Calculated properties

MoKRbCl₄Br₂ in C2
functional: PET-OMat-S (machine-learned potential)
remark: doubtful: the cell and its end members may not have kept one structure
energy of mixing ΔE_mix (reference states: K₂MoCl₄Br₂ and Rb₂MoCl₄Br₂, both in space group C2/m): 1.723 meV per atom